We ran PBEsol on Y2Co2CAl2 in #12 and found that its ⟨d⟩ from the Al site to its 3 NNs is 2.347 Å.

When BaBiAlS4 in #12 is calculated with r2SCAN, the ⟨d⟩ from the Al site to its 3 NNs is 2.219 Å.